Calculated properties

* Fe2Se3 (iron selenide) (Pmmn): GGA-PBE maximum magnetic moment on an individual atom 2.54 μ_B, μ_0M_s 0.00 T, Fermi-level spin polarization magnitude 0.0 %, energy of the lowest non-ferromagnetic order relative to the ferromagnetic state -185 meV per magnetic atom
* Cs3MnO5Se (P-1): PBE+U maximum magnetic moment on an individual atom 3.15 μ_B, μ_0M_s 0.00 T, energy of the lowest non-ferromagnetic order relative to the ferromagnetic state -23 meV per magnetic atom
* AgF2FeO (F222): r²SCAN+U maximum magnetic moment on an individual atom 3.84 μ_B, μ_0M_s 0.00 T, energy of the lowest non-ferromagnetic order relative to the ferromagnetic state -113.5 meV per magnetic atom
* Mn2FeF6 (manganese iron fluoride) (P-1): r²SCAN+U maximum magnetic moment on an individual atom 4.24 μ_B, μ_0M_s 0.61 T, energy of the lowest non-ferromagnetic order relative to the ferromagnetic state -17 meV per magnetic atom
* NaCl-type HRh: GGA-PBE maximum magnetic moment on an individual atom 0.37 μ_B, μ_0M_s 0.31 T, Fermi-level spin polarization magnitude 9 %, energy of the lowest non-ferromagnetic order relative to the ferromagnetic state 4 meV per magnetic atom
* Cs2Li3CrTe4 (cesium lithium chromium telluride) (P21/m): r²SCAN maximum magnetic moment on an individual atom 3.27 μ_B, μ_0M_s 0.11 T, energy of the lowest non-ferromagnetic order relative to the ferromagnetic state 0.0 meV per magnetic atom
* Mn4H9 (manganese hydride) (R-3m): r²SCAN maximum magnetic moment on an individual atom 3.36 μ_B, μ_0M_s 0.00 T, Fermi-level spin polarization magnitude 0.0 %, energy of the lowest non-ferromagnetic order relative to the ferromagnetic state -25.9 meV per magnetic atom
* CeFeSi3 (cerium iron silicide) (I4mm): r²SCAN (remark: the magnetic order is undecided) maximum magnetic moment on an individual atom 0.39 μ_B, μ_0M_s 0.00 T, Fermi-level spin polarization magnitude 0.0 %
* TbMnCrO6 (terbium manganese chromium oxide) (Cmcm): r²SCAN+U (remark: 4f moments left out) maximum magnetic moment on an individual atom 2.49 μ_B, μ_0M_s 0.00 T, energy of the lowest non-ferromagnetic order relative to the ferromagnetic state -13 meV per magnetic atom
* Cs2LiFeF6 (P4/mmm): r²SCAN+U maximum magnetic moment on an individual atom 4.05 μ_B, μ_0M_s 0.00 T, energy of the lowest non-ferromagnetic order relative to the ferromagnetic state -47 meV per magnetic atom
* intermetallic TiWNi2Ir4 (Amm2): r²SCAN maximum magnetic moment on an individual atom 0.41 μ_B, μ_0M_s 0.13 T, Fermi-level spin polarization magnitude 4 %, energy of the lowest non-ferromagnetic order relative to the ferromagnetic state 11 meV per magnetic atom
* MnFeAs (manganese iron arsenide) (Pnma): r²SCAN (remark: the magnetic order is undecided) maximum magnetic moment on an individual atom 3.85 μ_B, μ_0M_s 1.03 T, Fermi-level spin polarization magnitude 40 %, energy of the lowest non-ferromagnetic order relative to the ferromagnetic state -67.7 meV per magnetic atom; vs measured: MnFeAs (P4/nmm): ordered moment = 3.6 μB (for Mn, neutron diffraction)